Simulation summary

DFT (LDA) predicts that neutral O_i in In3CoY8 (P63mc) (24-atom supercell, referenced to the pure elements) (remark: doubtful: it includes the strain energy of another functional's geometry) has a defect formation enthalpy ΔH_f of -4.97 eV. MACE-MPA-0 (machine-learned potential) gives neutral B_Ga in Al2GaBAs4 (Pmm2) (64-atom supercell, referenced to the pure elements) a defect formation enthalpy ΔH_f of 1.61 eV. rVV10 predicts that neutral V_Br (site 1 of 3) in molybdenum tetrabromide (MoBr4) (C2/m) (Mo-rich limit, 30-atom supercell) (remark: doubtful) has a defect formation enthalpy ΔH_f of 2.03 eV. r2SCAN+rVV10 predicts that neutral Sc_Ge in In3FeSc3Ge2 (P31m) (27-atom supercell, referenced to the pure elements) (remark: doubtful: it includes the strain energy of another functional's geometry) has a defect formation enthalpy ΔH_f of 3.46 eV. OFR2 predicts that neutral Au_Mg in AlAu5Mg (P4/mmm) (28-atom supercell, referenced to the pure elements) (remark: doubtful: it includes the strain energy of another functional's geometry) has a defect formation enthalpy ΔH_f of 1.65 eV. DFT-PBEsol gives neutral Ga_As in GaBa2AsP (Pmmn) (30-atom supercell, referenced to the pure elements) a defect formation enthalpy ΔH_f of 2.00 eV. MACE-MPA-0 (machine-learned potential) predicts that a neutral Bi vacancy (site 2 of 2) in CsRbMg2Bi2 (P4mm) (48-atom cell, from the pure elements) has a defect formation enthalpy ΔH_f of 2.30 eV. DFT-r2SCAN predicts that neutral O_i in AlGa5Sb6 (Pmm2) (24-atom supercell, referenced to the pure elements) has a defect formation enthalpy ΔH_f of -2.13 eV. DFT-HSE06 predicts that neutral Mo_Cr in CrMo3 (Pm-3n) (Mo-rich limit, 32-atom supercell) (remark: doubtful: it includes the strain energy of another functional's geometry) has a defect formation enthalpy ΔH_f of 0.55 eV. PET-OMat-S (machine-learned potential) predicts that a neutral vanadium antisite on the Mn site in Al2Ir2Mn2VTa (P-4m2) (32-atom supercell, referenced to the pure elements) has a defect formation enthalpy ΔH_f of 0.65 eV. SevenNet-l3i5 (machine-learned potential) predicts that a neutral Rh vacancy (12-fold site) in BaRh6Ge4 (P-6m2) (33-atom cell, from the pure elements) has a defect formation enthalpy ΔH_f of 0.56 eV. PET-OMAD-S (machine-learned potential) predicts that neutral V_Ca (next to 12 Ca) in La5Ca3 (P4/mmm) (La-rich limit, 32-atom supercell) has a defect formation enthalpy ΔH_f of 0.66 eV. DFT-PBEsol predicts that neutral V_Al (4-fold site) in Al6Au2Ba2Si3 (I4mm) (26-atom supercell, referenced to the pure elements) has a defect formation enthalpy ΔH_f of 0.66 eV. DFT (LDA) predicts that neutral V_Rh in Ga3RhSr (I4mm) (25-atom supercell, referenced to the pure elements) (remark: doubtful: it includes the strain energy of another functional's geometry) has a defect formation enthalpy ΔH_f of 1.81 eV. DFT-r2SCAN predicts that a neutral C interstitial in Ta2W3C5 (P-6m2) (40-atom cell, from the pure elements) has a defect formation enthalpy ΔH_f of 0.07 eV. vdW-DF2 gives neutral V_Pt (site 1 of 5) in Pt14FeTa (P4/mmm) (32-atom supercell, referenced to the pure elements) (remark: doubtful: it includes the strain energy of another functional's geometry) a defect formation enthalpy ΔH_f of -1.08 eV.